PET-MAD-S 1.6+D3(BJ) (machine-learned potential) predicts that WSSe (space group P3m1) (P3m1 order with 13% unlike pairs) has an E_form of -0.81 eV atom⁻¹.
rev-vdW-DF2 predicts that Sc₃Pd₂Ga₄ (space group P-6) has an E_form of -0.80 eV atom⁻¹.
SevenNet-l3i5 (machine-learned potential) gives Mn4CoNi3 (space group Fmm2) an E_form of -0.06 eV atom⁻¹.
RPA@r²SCAN gives Sc₂TlSe (space group R3m) an E_form of -0.97 eV atom⁻¹.
SevenNet-0 (machine-learned potential) gives Nb₆MoCo₅ (space group Immm) an E_form of -0.05 eV atom⁻¹.
hybrid DFT (HSE06) gives BaAg₂AlTe₄ (space group I-42m) an E_form of -0.74 eV atom⁻¹.
DFT (r2SCAN) predicts that Ca₃GeO₅ (space group I4/mcm) has an E_form of -2.81 eV atom⁻¹.
hybrid DFT (HSE06) gives Ag₂CdSiSe₄ (space group I-42m) an E_form of -0.48 eV atom⁻¹.
MACE-MPA-0 (machine-learned potential) gives InGaB₂As₄ (space group P1) an E_form of 0.08 eV atom⁻¹.
hybrid DFT (HSE06) predicts that Ti₅NbIr₆ (space group Immm) has an E_form of -1.02 eV atom⁻¹.
DFT (r2SCAN) predicts that FePtCu₂ (space group I-4m2) has an E_form of -0.13 eV atom⁻¹.
AM05 predicts that Ta₂V₃Rh (space group R-3m) has an E_form of -0.27 eV atom⁻¹.
PET-OMAD-S (machine-learned potential) predicts that In3GaTeSe2S (space group Cm) (Cm order with 0% unlike pairs) (remark: doubtful: it includes the strain energy of another functional's geometry) has an E_form of -0.44 eV atom⁻¹.
DFT (r2SCAN) predicts that Pt2NiPdGe2 (space group P-4m2) has an E_form of -0.37 eV atom⁻¹.
PET-OMAD-S (machine-learned potential) predicts that MgPd6In (space group P4/mmm) has an E_form of -0.45 eV atom⁻¹.
r²SCAN+D3(BJ) gives Zr4Ta4TeSe3 (space group I4mm) an E_form of -0.84 eV atom⁻¹.
DFT (r2SCAN) predicts that AgCu₆Ge (space group P-6m2) has an E_form of 0.05 eV atom⁻¹.
DFT (PBEsol) predicts that B2 CoFe has an E_form of -0.03 eV atom⁻¹.
RPA@r²SCAN gives Cu4HF3 (space group Pm-3m) an E_form of -0.56 eV atom⁻¹.
hybrid DFT (HSE06) gives Nb3TiSi2Sn2 (space group P-6m2) (remark: doubtful: it includes the strain energy of another functional's geometry) an E_form of -0.32 eV atom⁻¹.
DFT (r2SCAN) predicts that BaVMnP₂ (space group F222) (remark: not the ground state; doubtful: the cell isn't fully relaxed) has an E_form of -1.01 eV atom⁻¹.
r²SCAN+D3(BJ) gives Sr₃Bi₂S₆ (space group R-3m) an E_form of -1.58 eV atom⁻¹.
DFT (r2SCAN) predicts that ZnCdHg4Se2Te4 (space group C2) has an E_form of -0.29 eV atom⁻¹.
rev-vdW-DF2 predicts that MoTi₄N₅ (space group I4/mmm) (remark: doubtful: it includes the strain energy of another functional's geometry) has an E_form of -1.66 eV atom⁻¹.
DFT (LDA) gives BaSrLiRuO₆ (space group F-43m) an E_form of -2.27 eV atom⁻¹.
MACE-MPA-0 (machine-learned potential) predicts that Ru₂Co₄PtGeSi₄ (space group I4mm) has an E_form of -0.40 eV atom⁻¹.
MS0 gives Ga₈P₄As₃Sb (space group P3m1) (remark: doubtful: it includes the strain energy of another functional's geometry) an E_form of -0.32 eV atom⁻¹.
DFT (r2SCAN) gives KTlBiH (space group P3m1) an E_form of -0.15 eV atom⁻¹.
TPSS predicts that MgLaNi2Ga2 (space group P-3m1) (remark: doubtful: it includes the strain energy of another functional's geometry) has an E_form of -0.47 eV atom⁻¹.
MS-B86bl predicts that Ta₂AsP (space group Imm2) (Imm2 order with 17% unlike pairs) (remark: doubtful: it includes the strain energy of another functional's geometry) has an E_form of -0.72 eV atom⁻¹.
WC predicts that AgSnCl₃ (space group P1) (remark: doubtful: it includes the strain energy of another functional's geometry) has an E_form of -0.77 eV atom⁻¹.
DFT (PBEsol) predicts that RbClF₆ (space group R-3m) has an E_form of -1.30 eV atom⁻¹.